{"compound": "BaSrCuO2Se", "space_group": "I4/mmm", "system": "+1% biaxial strain in the (001) plane", "method": "PET-MAD-S 1.6 (machine-learned potential)", "lowest optical phonon at the zone centre (negative if imaginary) [cm⁻¹]": 81.50}
{"compound": "Nb2AuC", "space_group": "R-3m", "method": "MACE-MPA-0 (machine-learned potential)", "lowest optical phonon at the zone centre (negative if imaginary) [cm⁻¹]": 68.78}